First-principles data

When ZnTaO₃ in Pm3̄m is calculated with DFT-PBEsol, the formation energy per atom is -1.91 eV/atom.
We ran PW91 on ScPdZnAl in F4̄3m and found that its formation energy per atom is -0.71 eV/atom.
When an atomically thin sheet of ordered WS₀.₅Se₁.₅ (in-plane uniaxial ε = +1.6%, ⊥ shortest lattice translation) is calculated with DFT (r2SCAN), the me* is 0.31 mₑ.
When MnFeGa₄O₈ in F4̄3m is calculated with DFT-PBEsol (remark: not the ground state), the lattice parameter a is 8.414 Å, the mass density is 5.772 g cm⁻³, the mean nearest-neighbor separation is 1.997 Å, the shortest O nearest-neighbour distance is 1.992 Å and the maximum distance from O to its first-shell neighbors is 2.012 Å.